When the reaction O-H* + O-SiHMe(OEt)* → (O)2SiHMe* + EtOH (later ligand exchange; following O-H* + SiHMe(OEt)2 → O-SiHMe(OEt)* + EtOH; the grafted Si is bonded to one O of the surface) on a-SiO$_2$ slab with a surface OH concentration of 4.1 per nm² (1.45 nm² cell) is calculated with RPBE//r2SCAN+rVV10 (remark: r2SCAN+rVV10 missed its lab check on barriers; one patch of a glass that a learned potential made; the reference surface relaxed to a lower form), the activation energy E$_a$ is 1.47 eV and the transition-state energy relative to the adsorbed products is 1.11 eV.
When the gas-phase ion-pair formation e⁻ + Cu(nacnac)(PF3) → Cu(nacnac)⁺ + PF3⁻ + e⁻ (nacnac: N,N'-dimethyl-2,4-pentanediiminato) is calculated with r2SCAN-D4//ωB97X-D3(BJ) (remark: not checked against measurements), the thermochemical threshold E$_{th}$(0 K) is 8.44 eV.
We ran DD-PBE0 on HSE06 geometries on the W$_\text{Hf}$–V$_\text{Hf}$ center in baddeleyite-type HfO$_2$ (charge -3, spin 1/2, about C1 symmetry, nucleus: O with 1 W at 1.96 Å and 2 Hf at 2.09 to 2.15 Å, 1.96 Å from the atom with the most spin) and found that its ¹⁷O Fermi contact term is 0.01 MHz, its anisotropic ¹⁷O hyperfine coupling constant b (A∥ = a + 2b) is -5.70 MHz, its oxygen-17 quadrupole coupling constant (QCC) is -2.92 MHz and its Voronoi atomic spin population ρ is 0.045 electrons.
We ran optB86b-vdW on r2SCAN geometries on dissolved W in Pd2Si in P-62m (rich limits set by the pure elements or spontaneous vacancies, ignoring other compounds) (remark: not checked against measurements; a lower, disordered structure isn't counted; this route is in doubt) and found that its equilibrium interstitial diffusion activation energy Q in the Pd-rich limit, measured from its lowest-energy site is 3.23 eV and its equilibrium interstitial diffusion activation energy Q in the Si-rich limit, measured from its lowest-energy site is 3.35 eV.
We ran LAK on r2SCAN geometries on an O atom (bonded to 1 In, 1 Ga and 2 Zn; 2.87 Å from the defect) at an O vacancy holding two H (charge 0; as two H on metals; the missing O was bonded to 3 In and 1 Zn; nearest metals In at 2.0 Å, Zn at 2.3 Å, In at 2.5 Å, In at 2.5 Å and Zn at 2.6 Å) in amorphous In-Ga-Zn oxide (In:Ga:Zn = 2:1:3) (remark: such values missed their lab check; a learned potential made the glass) and found that its ¹⁷O QCC (C_Q) is -1.81 MHz.
When the ligand transfer F* + BBr3 → Br* + BFBr2, which hands Br to a top Al atom (originally bonded to 6 F) on six-coordinate site of α-AlF$_3$(01$\bar{1}$2) (1.92 nm² cell) is calculated with HSE06-D3(BJ)//r2SCAN+rVV10 (remark: not checked against measurements), the energy of the most strongly bound state found relative to the separated reactants is -1.47 eV and the reaction energy from the most strongly bound state found to the separated products is 1.11 eV.
We ran a mean-field microkinetic model on RPBE//rev-vdW-DF2 (worse than guessing on published processes) on thermal-mode ALD Pt on Pt(111) (precursor: Pt(CH$_3$)$_2$(CO)$_2$, co-reactant: (CH$_3$)$_3$CNH$_2$) (doses: 10 Pa for 2 s then 100 Pa for 10 s, with 5 s purges) (remark: this model missed its lab check; the model has no sink for the precursor's carbon, so any that stays limits growth; unlimited, CVD-like growth from an endless supply of gas, with solid C favoured) and found that its net Pt deposition per ALD cycle at 300 °C is 100 atoms/nm² and its net Pt deposition per ALD cycle at 400 °C is 1100 atoms/nm².
When oxygen interstitial (O_i) in amorphous In-Ga oxide with In:Ga = 1:1 (at a site where it rests at charge 0 as a peroxide ion, with O bonded to Ga at 1.90 Å, In at 2.18 Å, In at 2.53 Å, and O bonded to In at 2.13 Å, In at 2.43 Å) is calculated with HSE06 (remark: a learned potential made the glass; not checked against measurements, and a related check on crystals missed; one site in one model), the (0/2−) defect level above the top of the valence band is 1.42 eV.
When N on O's site next to N on O's site in hexagonal La2O3 in P-3m1 (charge +2, at a 6-fold site of O and a 4-fold site of O, Cs symmetry) is calculated with RPBE at r2SCAN's lattice, the d(N–N) at the defect is 1.267 Å.
We ran TASK on r2SCAN geometries on rhombohedral (R3m) InGaZnO$_4$ in which 6.25% of the Zn is replaced by Tl ([Tl] = 7.7×10²⁰ cm⁻³) (crystal with Ga and Zn in separate layers, periodic array of neutral dopants, at the undoped r2SCAN lattice, no spin-orbit coupling) (remark: not checked against measurements; its carriers are neither clearly free nor bound) and found that its change in VBM energy due to doping, with the host atom cores as reference is -0.038 eV, its fraction of spectral weight preserved at the valence band edge is 95 %, its Tl character at the top of the valence band is 0.4 %, its ΔE$_C$ on doping (host-core aligned) is -0.280 eV, its Bloch spectral weight of the CB edge is 86 % and its Tl character of the CBM is 13 %.
We ran PBEsol on the band of the bend of OH bonded to Hf and two Zr (the higher in wavenumber of 2 such; one mode per cell) at the reacting site after the step O-H* + O-HfCl3* → (O)2HfCl2* + HCl (earlier: HfCl4 binds at O-H and loses Cl as HCl) on hydroxyl-covered monoclinic ZrO$_2$($\bar{1}$11) with 4.5 bridged OH groups per nm² (1.3 nm² cell) (remark: such values missed their lab check in r2SCAN+rVV10; the product may have lower forms) and found that its vibrational frequency in the harmonic approximation is 837 1/cm.
When S on O's site in HfZrO4 in Pc (polar orthorhombic phase, Hf and Zr in alternate (001) planes, charge +1, spin 1/2, on the O site with 2 Hf and 1 Zr at a mean 2.11 Å, about C1 symmetry, nucleus: Hf with 6 O at 2.03 to 2.25 Å and 1 S at 2.37 Å, 2.37 Å from the atom with the most spin) is calculated with DD-PBE0 on HSE06 geometries (remark: this charge is never the stable one; the isotropic part lacks core polarization), the Hf-177 isotropic HFCC is -13.6 MHz and the axial part (A∥ − A$_{iso}$)/2 of the ¹⁷⁷Hf hyperfine tensor is -0.68 MHz.
We ran r2SCAN molecular dynamics on the recoil ejection of Cl from the surface of initially bare Al(111), then modified (added Cl: 1.2 per nm²) (kick along the outward normal to the Cl atom, which has 1 Cl-Al bond to the surface and is outermost, 0.83 nm² cell at 0 K) (remark: this method missed its lab check on differences between elements' cohesive energies; the fragment may still share charge with the slab where its flight was stopped; from the kinematics of one elastic head-on hit from behind, so not a sputtering threshold) and found that its E$_{min}$ for He ions to deliver the threshold recoil is 12.6 eV, its E$_{min}$ for Ne ions to deliver the threshold recoil is 4.95 eV, its E$_{min}$ for Ar ions to deliver the threshold recoil is 4.59 eV, its E$_{min}$ for Kr ions to deliver the threshold recoil is 5.48 eV, its E$_{min}$ for Xe ions to deliver the threshold recoil is 6.83 eV and its minimum incident electron energy to transfer the threshold recoil energy is 69.2 keV.
When one H2 molecule in amorphous-phase Na$_2$Si$_2$O$_5$ is calculated with rev-vdW-DF2 on r2SCAN+rVV10 geometries (remark: not checked against measurements; a learned potential made the glass; in some cells the top is approximate, as no saddle converged, or one of the path's saddles is unconfirmed, so the barrier may be too low, or a lower path may be missing), the median E$_a$ for permeation (highest transition state on the easiest route through the glass vs. the free gas, n = 5 cells) is 0.72 eV and the median diffusion barrier over 5 cells (highest point on the lowest-barrier path through the glass, relative to the lowest-energy site) is 0.76 eV.
We ran r2SCAN on a Zn atom (bonded to 4 O; 3.72 Å from the defect) at interstitial H (charge -1; as a hydroxyl; nearest metals Zn at 2.4 Å, Zn at 2.4 Å, Zn at 2.7 Å, Zn at 2.7 Å and Zn at 3.0 Å) in amorphous ternary oxide containing indium and zinc in a mole ratio of 1 to 5 (remark: such values missed their lab check; a learned potential made the glass; it may ionize in a larger cell; metals trap two of the electrons, and in HSE06 such forms are almost never as stable as charge +1; includes a lasting rearrangement of the glass) and found that its ⁶⁷Zn quadrupole coupling constant (C_Q) is -24.9 MHz and its EFG tensor asymmetry is 0.71.
When an O vacancy with added 2 H near the interface of Al-doped HfO2/SiO2 on Si(001) (0.5 Å into the amorphous SiO2 from interface 2, the first interface of SiO2 with HfO2) is calculated with r2SCAN (remark: one site in one model; this method missed its lab check), the d(Si-H), q = 0 is 1.462 Å, the harmonic ν(Si-H) at charge state 0 is 2317 1/cm, the anharmonically corrected Si-H stretching frequency, q = 0 is 2249 1/cm, the harmonic vibrational frequency of the Si-D stretch, charge 0 is 1667 1/cm and the anharmonic ν(Si-D), q = 0 is 1631 1/cm.